## monoclinic C3Gd2Mo2 in C2/m, monoclinic
r2SCAN meta-GGA results
ωp: 2.53 eV
rms Fermi velocity ⟨v_F²⟩^(1/2): 4.15 ×10⁵ m/s
ρ0λ product: 34.0 ×10⁻¹⁶ Ω m²
minimum unscreened plasma frequency: 1.66 eV
Drude plasma energy (maximum over directions): 3.06 eV
ρ × λ (best axis): 25.0 ×10⁻¹⁶ Ω m²

## orthorhombic MnC2O4·3H2O in Pcca, orthorhombic
r²SCAN+U+rVV10 results
mean Bader effective charge QB of Mn: 1.60 e
mean Bader effective charge QB of H: 0.64 e
mean Bader effective charge QB of C: 1.75 e
mean Bader effective charge QB of O: -1.28 e

## orthorhombic AuCu14Mn in Amm2, orthorhombic
r2SCAN meta-GGA results
average Bader volume per Mn atom: 10.8 Å3
average Bader volume per Cu atom: 11.8 Å3
average Bader volume per Au atom: 17.9 Å3

## krieselite (Al2F2GeO4)
r2SCAN meta-GGA results
occupation n_3p per Al atom: 0.6
barycentre of the filled part of the Al 3p band referenced to the valence band edge Ev: -4.19 eV
occupation n_4s per Ge atom: 0.6
barycentre of the filled part of the Ge 4s band referenced to the valence band edge Ev: -7.37 eV
occupation n_4p per Ge atom: 1.0
barycentre of the filled part of the Ge 4p band referenced to the valence band edge Ev: -4.17 eV

## Pd5Bi4 in C2/m
r2SCAN meta-GGA results
single-crystal elastic constant C46: -7.7 GPa

## rhombohedral Au2Nb3Ti3 in R32, rhombohedral
r2SCAN meta-GGA results
ε′(633 nm): -13
Im(ε) at 633 nm: 31

## Cu3Fe4V6O24 in P1
r²SCAN+U results
bulk-to-shear modulus ratio: 2.25
longitudinal sound velocity: 6.34 km s⁻¹
transverse sound velocity: 3.35 km s⁻¹
mean sound speed: 3.75 km s⁻¹
TD: 482 K
amorphous limit of the lattice thermal conductivity: 1.4 W m⁻¹ K⁻¹

## orthorhombic europium manganite
r²SCAN+U results
ΔEf: -2.73 eV atom⁻¹

## LaMgAuAl2 in Imm2
r2SCAN meta-GGA results
mean Bader effective charge QB of La: 1.47 e
mean Bader effective charge QB of Mg: 1.49 e
mean Bader effective charge QB of Au: -2.76 e
mean Bader effective charge QB of Al: -0.10 e

## cubic I6KLuRb2 in Fm-3m, cubic
HSE06 hybrid DFT results
theoretical Eg (direct): 4.37 eV
theoretical band gap with SOC: 4.14 eV
theoretical minimum vertical band gap in the presence of SOC: 4.14 eV

## hexagonal CaGeNi2 in P6_3/mmc, hexagonal
r2SCAN meta-GGA results
unscreened plasma energy of the conduction electrons: 5.42 eV
minimum unscreened plasma energy over polarizations: 2.63 eV
energy of the lowest plasmon mode: 13.22 eV
Q_LSP (−ε′/ε″) at 633 nm: 0.25
opaque-surface solar absorptance α_sol: 42 %
VLT (10 nm film): 41 %

## cubic AsMn2V in Fm-3m, cubic
r2SCAN meta-GGA results
ε′(633 nm): 0.02
Im(ε) at 633 nm: 31

## tetragonal CdPd5Se in P4/mmm, tetragonal
r2SCAN meta-GGA results
ΔEf: -0.32 eV atom⁻¹

## orthorhombic AgB3O5 in Pna2_1, orthorhombic
r2SCAN meta-GGA results
splitting of the top two valence bands: 0.04 eV

## tetragonal Ca2Ge4NiZn3 in P-4m2, tetragonal
r2SCAN meta-GGA results
ωp: 4.82 eV
rms Fermi velocity ⟨v_F²⟩^(1/2): 6.59 ×10⁵ m/s
ρ0λ product: 15.1 ×10⁻¹⁶ Ω m²
minimum unscreened plasma frequency: 3.73 eV
Drude plasma energy (maximum over directions): 5.29 eV
ρ × λ (best axis): 13.0 ×10⁻¹⁶ Ω m²

## rhombohedral MgO6Ti3 in R-3, rhombohedral
r²SCAN+U results
total magnetic moment per atom: 0.00 μB/atom